Simulation summary

Compound & Case & Functional & Remark & Result \\
\hline
amorphous mixed oxide of indium, gallium and zinc in the atomic proportions 3:2:1 & Ga atom (bonded to 4 O; 3.21 Å from the defect) at an O vacancy holding one H (charge +1; as H on metal; the missing O was bonded to 1 In, 1 Ga and 1 Zn; nearest metals Ga at 1.8 Å, Zn at 1.9 Å, In at 2.3 Å, Ga at 3.2 Å and Ga at 3.5 Å) & r2SCAN meta-GGA & not checked against measurements; a learned potential made the glass; without the cell's charged background, about 0.2 eV higher per unit of positive charge; with the core hole its sign may differ & Ga 1s binding energy shift without final-state effects, relative to the Ga average in the defect-free film 0.29 eV; defect-induced initial-state shift in the Ga 1s binding energy of the same atom 0.01 eV \\
interstitial H near the interface of HfO2 on GaN(0001) & 0.1 Å into the GaN from interface 2, the N face, (000-1), of GaN against HfO2, bonded to 1 N at charge +1, bonded to 3 Hf at charge -1, Fermi level at the VBM of GaN, against H2 molecules & r2SCAN meta-GGA & one site in one model; not checked against measurements & ΔE_f, charge state +1 -2.04 eV \\
amorphous Ga2O3 & Ga atom (neighbours O at 1.82, 1.85, 1.88 and 1.88 Å; nearest metal Ga at 2.90 Å; 3.18 Å from the defect) at an O vacancy with one H 2.5 Å away (charge 0; as H on metal; the missing O was bonded to 3 Ga; the metals nearest to the vacant site are Ga at 1.8 Å, Ga at 1.8 Å, Ga at 2.5 Å, Ga at 3.1 Å and Ga at 3.4 Å) & r2SCAN meta-GGA & a learned potential made the glass; this form is never the stable one in HSE06 & spin-up minus spin-down s-electron count in the atomic PAW sphere 0.005 electrons; p component of the local spin magnetization in the PAW sphere 0.005 electrons; atomic d spin population ρ_d within the PAW radius 0.001 electrons \\
adsorbate-free Al(111) & surface Al atom (bonded to 8 Al, and to Co of the adsorbate; 0.1 Å below the adsorbate-free surface's top heavy atom; one of 2 alike) beside the adsorbed product of the step CoCp2 → Co(C5H5)* + C5H5*, adsorption density 0.91 nm⁻² & RPBE ΔSCF on r²SCAN+rVV10 geometries & its lab check passed, but had no case like this; the product may have lower forms & Al 2p3/2 binding energy (referenced to the Fermi level, calibrated to one measured line) 72.33 eV; Al 2p3/2 chemical shift referenced to the substrate's own Al 2p3/2 line -0.31 eV \\
*MoO2I2 → *MoOI2 + *O on Mo(321) predosed with boron to 16.2 atoms nm⁻² & supercell area of 1.11 nm² & rev-vdW-DF2 & the saddle has no imaginary mode on a rigid slab; the surface itself rearranges; the search may have missed a lower arrangement of the layer & Mo-O bond length in the transition state (breaking bond) 3.16 angstrom; net QTAIM charge on the adsorbate in the transition state -1.80 e; ZPE correction to the forward barrier 0.00 eV \\
aqueous cleavage of the Si-O bond of Si(OH)3-OAl(OH)3⁻ (a cluster model of a silicate of Al) by acid hydrolysis with H3O⁺ & 3 additional explicit H₂O, etchant at 1 mol L⁻¹, associative reaction path & PBE0-D3(BJ)/SMD//B3LYP-D4 & this method missed its lab check; includes the metal's uptake of water; the metal may hold too few waters; forms with a further bridge, which can be much lower, were left out & relative Gibbs energy of the intermediate adduct (25 °C, separated reactants taken as zero) 46.0 kJ mol⁻¹; Gibbs free energy ΔG at 25 °C of the second transition state, involving cleavage of the Si–O bond and 2 hydrogen transfers, referenced to infinitely separated reactants 56.1 kJ mol⁻¹; G_rel of the product complex (25 °C, reference: infinitely separated reactants) -0.2 kJ mol⁻¹ \\
OH-functionalized amorphous SiO2 at 4.1 OH/nm² & etch step (*O)SiF3 + H(g) → *OH + SiF3(g) (H• breaking the last Si-O back bond, from the O side; once the site has reacted with 2 HF), site Si initially bonded to F (1.56 Å), F (1.57 Å), F (1.57 Å) and O (1.60 Å), breaking the 1.60 Å bond, 1.45 nm² cell & HSE06-D3(BJ)//r²SCAN+rVV10 & not checked against measurements; one patch of a glass that a learned potential made; one site of one small amorphous model; the surface is metastable, as it has a lower form & reactant adsorption energy (negative if bound) -0.04 eV; E_rxn (non-interacting products minus non-interacting reactants) 0.80 eV \\
non-polar orthorhombic (Pbcn) Hf0.5Zr0.5O2 with Zn on 6.25% of the cation sites and W on 6.25% of the cation sites & stress-free, one quasi-random Hf14Zr14Zn2W2O64 cell & r²SCAN+rVV10 & not checked against measurements & energy relative to the polar orthorhombic Pca2_1 phase 58.3 meV per formula unit \\
iodine-doped CdTe (F-43m) with a dopant concentration of 2.3×10²⁰ atoms/cm³ (1.56% of the tellurium replaced) & ordered neutral dopants, r2SCAN+rVV10 lattice parameters of the pristine host, spin-orbit coupling neglected & r2SCAN meta-GGA & not checked against measurements & carrier group velocity at the Fermi surface divided by that of the pristine host band, corrected for the array's zone folding 0.99; Bloch character of the unfolded band at the Fermi energy 98 %; projection of the band onto I atoms at the Fermi surface 0.9 %; replaced-atom character of the undoped band at the Fermi surface 0.9 % \\
amorphous indium zinc oxide with an atomic In:Zn ratio of 1:3 & O atom (bonded to 1 In and 3 Zn; 3.40 Å from the defect) at an O vacancy with one H 3.9 Å away (charge -1; as H on metal; the missing O was bonded to 1 In and 3 Zn; the metals nearest to the vacant site are Zn at 1.5 Å, Zn at 1.7 Å, Zn at 1.8 Å, Zn at 2.6 Å and Zn at 2.9 Å) & LAK on r²SCAN geometries & such values missed their lab check; a learned potential made the glass; metals trap two of the electrons, and in HSE06 such forms are almost never as stable as charge +1 & ¹⁷O quadrupole coupling C_Q (eQV_zz/h) -2.30 MHz \\
amorphous mixed oxide of indium, gallium and zinc in the atomic proportions 10:1:1 & In atom (bonded to 6 O; 3.88 Å from the defect) at an O vacancy (charge 0; the missing O was bonded to 4 In; nearest metals In at 1.7 Å, In at 2.0 Å, In at 2.5 Å, In at 2.9 Å and Zn at 3.7 Å) & LAK on r²SCAN geometries & such values missed their lab check, which had only other elements; a learned potential made the glass & quadrupole coupling constant C_Q of ¹¹⁵In -229 MHz \\
amorphous HfO2 on monolayer WSe2 & Hf atom (bonded to 6 O at 1.99 to 2.21 Å and 1 Cl at 2.64 Å; bonded to the added Cl; 2.3 Å into the amorphous HfO2 from the interface) at an O dangling bond (backed by two Hf) with Cl in place of the O (charge 0; 0.9 Å into the amorphous HfO2 from the interface) in a stack & PBEsol ΔSCF on HSE06+D3(BJ) geometries & atoms' shifts narrowly missed their lab check; one small model of the interface; the frozen core made Hf's shifts 21% too large in test molecules & Hf 4f core-electron binding energy shift (ΔCEBE), zeroed at the interior average of the amorphous HfO2 film without the defect -0.10 eV; ΔE_init(Hf 4f) relative to the mean binding energy inside defect-free a-HfO2 0.01 eV; final-state contribution to the Hf 4f core-level shift relative to the mean line inside defect-free amorphous HfO2 -0.11 eV \\